Ag8SF6 (R-3, No. 148) (+0.5% biaxial strain in the (10-10) plane) was studied in PET-MAD-S 1.6 (machine-learned potential) (remark: without LO-TO splitting), where its highest zone-center phonon equals 347 cm⁻¹. BSeCl (Amm2, No. 38) (+2% uniaxial strain along [010]) was studied in r²SCAN+D3(BJ) (remark: without LO-TO splitting), where its highest zone-center phonon equals 991 cm⁻¹. Within rVV10, VSe2 (R3m, No. 160) (at 3 GPa) (remark: without LO-TO splitting) is found to have a highest zone-center phonon of 325 cm⁻¹. Within r²SCAN+D3(BJ), LiBSe2 (I-42d, No. 122) (at 4.5 GPa) (remark: without LO-TO splitting) is found to have a highest zone-center phonon of 651 cm⁻¹. Na2BiH (I4mm, No. 107) was studied in PET-OMAD-S (machine-learned potential) (remark: without LO-TO splitting), where its highest zone-center phonon equals 1562 cm⁻¹. Within r²SCAN, titanite-type CaGe2O5 (C2/c, No. 15) (-2% biaxial strain in the (001) plane) (remark: without LO-TO splitting) is found to have a highest zone-center phonon of 894 cm⁻¹. Pb7SnS8 (Fm-3m, No. 225) was studied in PET-OMat-S (machine-learned potential) (remark: without LO-TO splitting), where its highest zone-center phonon equals 230 cm⁻¹. Within PBEsol, In3AlP3As (Amm2) (+1.2% biaxial strain in the (010) plane) (remark: without LO-TO splitting) is found to have a highest zone-center phonon of 392 cm⁻¹. Within PBEsol, Zr3NiAgCuAl3 (P-6, No. 174) (remark: without LO-TO splitting) is found to have a highest zone-center phonon of 346 cm⁻¹. Within GFN1-xTB (tight binding), Ag2PbBr4 (C2/m, No. 12) (remark: doubtful: it relaxed to a cell whose proportions differ from the given one's by over 8%; without LO-TO splitting) is found to have a highest zone-center phonon of 177 cm⁻¹. ordered Sc0.5Al0.5N (C2/m, No. 12) was studied in HSE06 (remark: without LO-TO splitting), where its highest zone-center phonon equals 729 cm⁻¹. Hf2ZrS2Se4 (C2/m, No. 12) was studied in PET-OMat-S+D3(BJ) (machine-learned potential) (remark: without LO-TO splitting), where its highest zone-center phonon equals 307 cm⁻¹. Within HISS, Co2HfSi2 (I4/mmm, No. 139) (-2% biaxial strain in the (110) plane) (remark: without LO-TO splitting) is found to have a highest zone-center phonon of 581 cm⁻¹. Sr2PbS4 (P21/m, No. 11) was studied in r²SCAN (remark: without LO-TO splitting), where its highest zone-center phonon equals 348 cm⁻¹. Within PET-OMat-S (machine-learned potential), SrTaN2 (R-3m, No. 166) (remark: without LO-TO splitting) is found to have a highest zone-center phonon of 560 cm⁻¹. Within MACE-MPA-0+D3(BJ) (machine-learned potential), YHOSe (P21/m, No. 11) (-4.5% biaxial strain in the (001) plane, other dimensions held) (remark: without LO-TO splitting) is found to have a highest zone-center phonon of 3332 cm⁻¹. Within MACE-MPA-0 (machine-learned potential), Sc6As2PSb3 (C2/m, No. 12) (remark: without LO-TO splitting) is found to have a highest zone-center phonon of 282 cm⁻¹. CoSi2 (I4/mcm, No. 140) (at 1.5 GPa) was studied in r²SCAN (remark: without LO-TO splitting), where its highest zone-center phonon equals 445 cm⁻¹. Within rev-vdW-DF2, ZrTe (P-6m2, No. 187) (+2.4% biaxial strain in the (10-10) plane) (remark: without LO-TO splitting) is found to have a highest zone-center phonon of 193 cm⁻¹. Within PBEsol, MgZn6Te7 (R3m, No. 160) (remark: without LO-TO splitting) is found to have a highest zone-center phonon of 289 cm⁻¹. Within PBEsol, Mg3ZnTe4 (P-43m) (remark: without LO-TO splitting) is found to have a highest zone-center phonon of 272 cm⁻¹. Within PET-MAD-S 1.6 (machine-learned potential), TaNi5 (F-43m, No. 216) (+2.4% uniaxial strain along [111]) (remark: without LO-TO splitting) is found to have a highest zone-center phonon of 450 cm⁻¹. KLiO (Cmce, No. 64) was studied in Hartree-Fock (remark: without LO-TO splitting), where its highest zone-center phonon equals 681 cm⁻¹. Within LDA, B2 NiAl (Pm-3m) (+2% uniaxial strain along [110], other dimensions held) (remark: without LO-TO splitting) is found to have a highest zone-center phonon of 310 cm⁻¹.